Calculated properties

Q: What does transition-state theory on CCSD(T)//PBE0-D3(BJ) give for the gas-phase reaction InMe3 + H2O → InMe2(OH) + CH4 (remark: not checked against measurements; the barrier from the reactants' complex may be much higher)?
A: The log10 of the pseudo-first-order rate constant in s⁻¹ at 100 Pa of co-reactant and 200 °C is -2.3, the log10 of the pseudo-first-order rate constant in s⁻¹ at 100 Pa of co-reactant and 300 °C is -1.4 and the log10 of the pseudo-first-order rate constant in s⁻¹ at 100 Pa of co-reactant and 400 °C is -0.7.

Task: estimate the transition-state theory on ωB97M(2)//ωB97M-V result for the gas-phase reaction BiBr3 + H2O → BiBr2(OH) + HBr (remark: not checked against measurements; the saddle lies below the separated products; the barrier from the reactants' complex may be much higher).
Answer: log10 of the pseudo-first-order rate constant in s⁻¹ at 100 Pa of co-reactant and 200 °C -3.4, log10 of the pseudo-first-order rate constant in s⁻¹ at 100 Pa of co-reactant and 300 °C -2.3 and log10 of the pseudo-first-order rate constant in s⁻¹ at 100 Pa of co-reactant and 400 °C -1.5

Q: What does transition-state theory on r²SCAN-D4//PBE0-D3(BJ) give for the gas-phase reaction MoO2Cl2 + SiH4 → MoO2HCl + SiH3Cl (remark: not checked against measurements)?
A: The log10 of the pseudo-first-order rate constant in s⁻¹ at 100 Pa of co-reactant and 200 °C is -8.8, the log10 of the pseudo-first-order rate constant in s⁻¹ at 100 Pa of co-reactant and 300 °C is -6.8 and the log10 of the pseudo-first-order rate constant in s⁻¹ at 100 Pa of co-reactant and 400 °C is -5.3.

Task: estimate the transition-state theory on CCSD(T)//PBE0-D3(BJ) result for the gas-phase reaction AlMe3 + H2S → AlMe2(SH) + CH4 (remark: not checked against measurements; the barrier from the reactants' complex may be much higher).
Answer: log10 of the pseudo-first-order rate constant in s⁻¹ at 100 Pa of co-reactant and 200 °C -0.4, log10 of the pseudo-first-order rate constant in s⁻¹ at 100 Pa of co-reactant and 300 °C 0.2 and log10 of the pseudo-first-order rate constant in s⁻¹ at 100 Pa of co-reactant and 400 °C 0.6

Q: What does transition-state theory on ωB97M(2)//PBE0-D3(BJ) give for the gas-phase reaction Pd(acac)2 + HF → PdF(acac) + Hacac (acac: acetylacetonato) (remark: not checked against measurements; the saddle lies below the separated products; the barrier from the reactants' complex may be much higher)?
A: The log10 of the pseudo-first-order rate constant in s⁻¹ at 100 Pa of co-reactant and 200 °C is -7.8, the log10 of the pseudo-first-order rate constant in s⁻¹ at 100 Pa of co-reactant and 300 °C is -4.6 and the log10 of the pseudo-first-order rate constant in s⁻¹ at 100 Pa of co-reactant and 400 °C is -2.3.

Task: estimate the transition-state theory on ωB97M-V//PBE0-D3(BJ) result for the gas-phase reaction SiH2(NHtBu)2 + HF → SiH2F(NHtBu) + tBuNH2 (remark: not checked against measurements; the barrier from the reactants' complex may be much higher).
Answer: log10 of the pseudo-first-order rate constant in s⁻¹ at 100 Pa of co-reactant and 200 °C 1.7, log10 of the pseudo-first-order rate constant in s⁻¹ at 100 Pa of co-reactant and 300 °C 1.8 and log10 of the pseudo-first-order rate constant in s⁻¹ at 100 Pa of co-reactant and 400 °C 1.9

Task: estimate the transition-state theory on r²SCAN-D4//PBE0-D3(BJ) result for the gas-phase reaction RuF3 + NH3 → RuF2(NH2) + HF (remark: not checked against measurements; the saddle lies below the separated products; a ground state's spin is unsure; the reactants first form a complex; the products need a change of spin; the barrier from the reactants' complex may be much higher).
Answer: log10 of the pseudo-first-order rate constant in s⁻¹ at 100 Pa of co-reactant and 300 °C 6.9 and log10 of the pseudo-first-order rate constant in s⁻¹ at 100 Pa of co-reactant and 400 °C 6.3

Q: What does transition-state theory on CCSD(T)//PBE0-D3(BJ) give for the gas-phase reaction SiH3Cl + NH3 → SiH2Cl(NH2) + H2 (remark: not checked against measurements; the barrier from the reactants' complex may be much higher)?
A: The log10 of the pseudo-first-order rate constant in s⁻¹ at 100 Pa of co-reactant and 200 °C is -13.6, the log10 of the pseudo-first-order rate constant in s⁻¹ at 100 Pa of co-reactant and 300 °C is -10.7 and the log10 of the pseudo-first-order rate constant in s⁻¹ at 100 Pa of co-reactant and 400 °C is -8.6.

Q: What does transition-state theory on r²SCAN-D4//PBE0-D3(BJ) give for the gas-phase reaction Al(tBu)3 + NH3 → Al(tBu)2(NH2) + isobutane (remark: not checked against measurements; the barrier from the reactants' complex may be much higher)?
A: The log10 of the pseudo-first-order rate constant in s⁻¹ at 100 Pa of co-reactant and 200 °C is 3.2, the log10 of the pseudo-first-order rate constant in s⁻¹ at 100 Pa of co-reactant and 300 °C is 3.0 and the log10 of the pseudo-first-order rate constant in s⁻¹ at 100 Pa of co-reactant and 400 °C is 3.0.

Q: What does transition-state theory on ωB97M-V//PBE0-D3(BJ) give for the gas-phase reaction RuCpEt(CO)2 + H2O → RuEt(OH)(CO)2 + CpH (remark: not checked against measurements; the saddle lies below the separated products; the barrier from the reactants' complex may be much higher)?
A: The log10 of the pseudo-first-order rate constant in s⁻¹ at 100 Pa of co-reactant and 200 °C is -14.1, the log10 of the pseudo-first-order rate constant in s⁻¹ at 100 Pa of co-reactant and 300 °C is -11.3 and the log10 of the pseudo-first-order rate constant in s⁻¹ at 100 Pa of co-reactant and 400 °C is -9.2.

Task: estimate the transition-state theory on r²SCAN-D4//PBE0-D3(BJ) result for the gas-phase reaction TiCp(NMe2)3 + NH3 → TiCp(NH2)(NMe2)2 + HNMe2 (remark: not checked against measurements; the barrier from the reactants' complex may be much higher).
Answer: log10 of the pseudo-first-order rate constant in s⁻¹ at 100 Pa of co-reactant and 200 °C -5.9, log10 of the pseudo-first-order rate constant in s⁻¹ at 100 Pa of co-reactant and 300 °C -4.6 and log10 of the pseudo-first-order rate constant in s⁻¹ at 100 Pa of co-reactant and 400 °C -3.7

Task: estimate the transition-state theory on PBE0-D3(BJ) result for the gas-phase reaction Si2Cl6 + H2O → SiCl3(OH) + SiHCl3 (remark: not checked against measurements; the barrier from the reactants' complex may be much higher).
Answer: log10 of the pseudo-first-order rate constant in s⁻¹ at 100 Pa of co-reactant and 200 °C -12.8, log10 of the pseudo-first-order rate constant in s⁻¹ at 100 Pa of co-reactant and 300 °C -10.1 and log10 of the pseudo-first-order rate constant in s⁻¹ at 100 Pa of co-reactant and 400 °C -8.1